| crystal | space group | functional | calculated max. energy gap near E_F [eV] | calculated HOMO-LUMO energy gap ΔE_HL [eV] |
|---|---|---|---|---|
| trigonal Ge3Zr2TiO9 | P3 | HSE06 | 3.613 | 3.613 |